Within rev-vdW-DF2, the (001) SiSn surface in Fmmm (11.0 Å film, hydrogen-capped) (remark: doubtful: it includes the strain energy of another functional's geometry) is found to have a surface energy γ relative to the bulk crystal and gas-phase H2 of 0.879 J/m^2. the (001) Ge5Si surface in P2_1 (11.8 Å film, hydrogen-capped) was studied in HSE06 (remark: doubtful: the cells may differ in a second way, such as a distortion that only some of them made, so their differences needn't come from the stated change), where its surface energy γ relative to the bulk crystal and gas-phase H2 equals 0.320 J/m^2. Within PBEsol, a (110)-oriented surface of tin germanide SnGe2 in Imma (4.0 Å film, hydrogen-capped) is found to have a surface energy γ relative to the bulk crystal and gas-phase H2 of 0.382 J/m^2. Within LDA, a (11-20)-oriented surface of tin germanide SnGe3 in R3m (8.3 Å film, hydrogen-capped) is found to have a surface energy γ relative to the bulk crystal and gas-phase H2 of 0.196 J/m^2. The (001) surface of SnGe in Pmma (6.2 Å film, hydrogen-capped) was studied in r2SCAN, where its surface energy γ relative to the bulk crystal and gas-phase H2 equals 0.853 J/m^2. the (110) Ge3Si surface in I-42d (15.9 Å film, hydrogen-capped) was studied in MACE-MPA-0 (machine-learned potential), where its surface energy γ relative to the bulk crystal and gas-phase H2 equals 0.249 J/m^2.